Calculated properties

hexagonal InMgGd (P-62m, no. 189)
functional: DFT-r2SCAN
electrons per atom (filled shells, In 5p): 3.1
band centre from the Fermi level (filled shells, In 5p): -1.88 eV

cubic Rb6O5PCl (F-43m, no. 216)
functional: DFT-r2SCAN
electrons per atom (filled shells, Cl 3p): 5.8
band centre from the valence band top (filled shells, Cl 3p): -3.16 eV

trigonal Pb2Ti6O (P-3m1, no. 164)
functional: DFT-r2SCAN
electrons per atom (filled shells, O 2p): 4.9
band centre from the Fermi level (filled shells, O 2p): -7.55 eV

orthorhombic Mo2WSc (Imm2, no. 44)
functional: DFT-r2SCAN
electrons per atom (filled shells, Sc 3d): 1.9
band centre from the Fermi level (filled shells, Sc 3d): -1.71 eV
electrons per atom (filled shells, W 5d): 4.9
band centre from the Fermi level (filled shells, W 5d): -2.17 eV
electrons per atom (filled shells, Mo 4d): 5.3
band centre from the Fermi level (filled shells, Mo 4d): -2.08 eV

monoclinic Cu3Mn4Y2C3 (C2/c, no. 15)
functional: DFT-r2SCAN
electrons per atom (filled shells, Y 4d): 2.2
band centre from the Fermi level (filled shells, Y 4d): -3.15 eV
electrons per atom (filled shells, Mn 3d): 5.7
band centre from the Fermi level (filled shells, Mn 3d): -2.86 eV
electrons per atom (filled shells, Cu 3d): 9.7
band centre from the Fermi level (filled shells, Cu 3d): -3.02 eV

Ti5PdZn4 (Pmmm)
functional: DFT-r2SCAN
electrons per atom (filled shells, Ti 3d): 3.1
band centre from the Fermi level (filled shells, Ti 3d): -1.49 eV
electrons per atom (filled shells, Pd 4d): 9.2
band centre from the Fermi level (filled shells, Pd 4d): -3.80 eV
electrons per atom (filled shells, Zn 3d): 9.9
band centre from the Fermi level (filled shells, Zn 3d): -7.23 eV

monoclinic C13H10I2N2O (C2/c, no. 15)
functional: r2SCAN+rVV10
electrons per atom (filled shells, N 2p): 3.7
band centre from the valence band top (filled shells, N 2p): -5.86 eV
electrons per atom (filled shells, I 5p): 4.9
band centre from the valence band top (filled shells, I 5p): -1.70 eV

Sc3FeAl3Ge2 (P-62m)
functional: DFT-r2SCAN
electrons per atom (filled shells, Ge 4s): 1.3
band centre from the Fermi level (filled shells, Ge 4s): -9.21 eV
electrons per atom (filled shells, Ge 4p): 3.3
band centre from the Fermi level (filled shells, Ge 4p): -3.14 eV

Na3MnNp2N6 (C2/m)
functional: DFT-r2SCAN
electrons per atom (filled shells, N 2p): 3.9
band centre from the valence band top (filled shells, N 2p): -2.67 eV

monoclinic LaTl2KCl6 (P2_1/c, no. 14)
functional: r2SCAN+rVV10
electrons per atom (filled shells, K 3p): 6.0
band centre from the valence band top (filled shells, K 3p): -11.58 eV
electrons per atom (filled shells, Tl 6s): 1.9
band centre from the valence band top (filled shells, Tl 6s): -2.80 eV
electrons per atom (filled shells, Tl 6p): 0.7
electrons per atom (filled shells, La 5d): 1.5

monoclinic SbP4O12 (C2/c, no. 15)
functional: DFT-r2SCAN
electrons per atom (filled shells, O 2p): 4.7
band centre from the Fermi level (filled shells, O 2p): -5.05 eV

tetragonal Am2RaCs2O7 (I4/mmm, no. 139)
functional: DFT-r2SCAN
electrons per atom (filled shells, O 2p): 4.8
band centre from the valence band top (filled shells, O 2p): -2.22 eV

Hf4NiCuP2 (Pm)
functional: DFT-r2SCAN
electrons per atom (filled shells, Hf 5d): 3.2
band centre from the Fermi level (filled shells, Hf 5d): -2.40 eV
electrons per atom (filled shells, Ni 3d): 8.7
band centre from the Fermi level (filled shells, Ni 3d): -2.49 eV
electrons per atom (filled shells, Cu 3d): 9.6
band centre from the Fermi level (filled shells, Cu 3d): -4.01 eV

La2Ag2GeSi (P-6m2)
functional: DFT-r2SCAN
electrons per atom (filled shells, Ge 4s): 1.4
band centre from the Fermi level (filled shells, Ge 4s): -8.55 eV
electrons per atom (filled shells, Ge 4p): 3.3
band centre from the Fermi level (filled shells, Ge 4p): -2.06 eV
electrons per atom (filled shells, Si 3p): 3.3
band centre from the Fermi level (filled shells, Si 3p): -2.06 eV

tetragonal AuAg2Sc3 (P4/mmm, no. 123)
functional: DFT-r2SCAN
electrons per atom (filled shells, Sc 3d): 1.9
band centre from the Fermi level (filled shells, Sc 3d): -2.00 eV
electrons per atom (filled shells, Ag 4d): 9.7
band centre from the Fermi level (filled shells, Ag 4d): -5.34 eV
electrons per atom (filled shells, Au 5d): 9.6
band centre from the Fermi level (filled shells, Au 5d): -5.26 eV

orthorhombic Rh2CeO5 (Pnma, no. 62)
functional: DFT-r2SCAN
electrons per atom (filled shells, O 2p): 4.8
band centre from the valence band top (filled shells, O 2p): -4.37 eV